First-principles data

With r²SCAN+SOC, we obtain for kawazulite (Bi<sub>2</sub>Te<sub>2</sub>Se) (remark: The undoped crystal's own electrons and holes change the coefficient by 10 μV/K or more up to 10¹⁸ per cm³ at 300 K, up to 10¹⁹ at 600 K and up to 10²⁰ at 900 K, and the second set's often at heavier doping and lower temperature too. Those values, of which some even have their sign reversed, hang on the gap, and on giving electrons and holes the same relaxation time. r2SCAN usually makes a gap too narrow. HSE06 gives these bands a gap of 0.27 eV) an undoped conductivity σ along lattice vector a divided by scattering time τ at 300 K of 0.070 ×10¹⁸ per Ω m s, an undoped conductivity σ along lattice vector a divided by scattering time τ at 600 K of 1.4 ×10¹⁸ per Ω m s, an undoped conductivity σ along lattice vector a divided by scattering time τ at 900 K of 4.6 ×10¹⁸ per Ω m s, an intrinsic σ/τ along c at 300 K of 0.013 ×10¹⁸ per Ω m s, an intrinsic σ/τ along c at 600 K of 0.28 ×10¹⁸ per Ω m s and an intrinsic σ/τ along c at 900 K of 0.97 ×10¹⁸ per Ω m s.